First-principles data

According to DFT (PBEsol), SrMg5Se6 [C2/m] has an E_form of -1.36 eV/atom.
According to BEEF-vdW, LaY2Ni9 [R-3m] (remark: doubtful: it includes the strain energy of another functional's geometry) has an E_form of -0.38 eV/atom.
According to OFR2, Y3PdIn5 [P-62m, hexagonal] (remark: doubtful: it includes the strain energy of another functional's geometry) has an E_form of -0.69 eV/atom.
At the DFT (r2SCAN) level, BaScAuS3 [Cmcm, orthorhombic] shows an E_form of -1.71 eV/atom.
According to DFT (PBEsol), Sc2HfZrRh12 [I4/mmm] has an E_form of -0.66 eV/atom.
At the hybrid DFT (HSE06) level, Pb4TeSO10 [Cm, monoclinic] (remark: doubtful: it includes the strain energy of another functional's geometry) shows an E_form of -1.23 eV/atom.
At the OFR2 level, Ge7Si6C3 [R3m, rhombohedral] (remark: doubtful: it includes the strain energy of another functional's geometry) shows an E_form of 0.38 eV/atom.
According to DFT (r2SCAN), CsK3Te2Cl8I4 [P-4m2, tetragonal] has an E_form of -1.29 eV/atom.